Formula  Space group  System  Method  Remark  Result
one H atom on free-standing graphene with a six-atom hole (one ring) whose 6 rim atoms each carry one H  -  at the top of the permeation barrier  rev-vdW-DF2 on r2SCAN+rVV10 geometries  changing places with one of the sheet's atoms may be far easier; changing places with one of the sheet's atoms is probably far easier  total spin magnetic moment 0.92 Bohr magnetons
reaction Al(CH3CH(CH2)CH3)3* + Ni(tmeda)Cl2* → Al(CH3CH(CH2)CH3)3Cl* + Ni(tmeda)Cl* on Al-terminated Ni2Al3(10-11)  -  tmeda: tetramethylethylenediamine  harmonic transition-state theory on optB88-vdW//rev-vdW-DF2  the same calculation in rev-vdW-DF2 missed its lab check on barriers; the barrier may be far too high, as the path may not begin at the reactant's lowest pose; only an estimate, as no saddle converged  lg(kf/s⁻¹) at 200 °C, site-normalised, unit coverages 10.4; lg(kf/s⁻¹) at 300 °C, site-normalised, unit coverages 11.0; lg(kf/s⁻¹) at 400 °C, site-normalised, unit coverages 11.4; lg(k_rev/s⁻¹) at 300 °C, site-normalised, unit coverages 6.9
adsorbate-free Ru (0001) facet  -  C atom (bonded to O and 2 C, and to Ru of the surface; C-O 1.39 Å, C-C 1.46 to 1.51 Å, C-surface Ru 2.32 Å; one of 2 alike) of intact adsorbed Ru(acac)3, surface coverage 0.63 nm⁻²  r2SCAN on r2SCAN+rVV10 geometries  partly dissociated, with a bond stretched by over 18%  ground-state q_Bader(C) 0.46 e; Bader atomic charge q(C) in the core-hole final state, hole charge counted -0.56 e; extra electrons in the adsorbate's Bader volumes with the core hole relative to the ground state (overestimate of charge transfer) 0.93; range (max − min) of C 1s shifts over like atoms in the initial-state approximation 0.20 eV
θ-Al2O3  C2/m  Fe migration by the interstitial mechanism, path: the lowest for long-range travel along one line, charge +1  PBEsol  the supercell may bias an open shell's anisotropy; not checked against measurements  lowest eigenvalue of the saddle-point elastic dipole tensor relative to the orientation-averaged ground state (positive for lattice expansion) -4.3 eV; intermediate principal component of the activation elastic dipole, saddle point minus orientation-averaged ground state (positive if it expands the crystal) 1.4 eV; max. principal value of the migration dipole tensor, transition state minus orientational average of the ground state (> 0 for expansion) 4.0 eV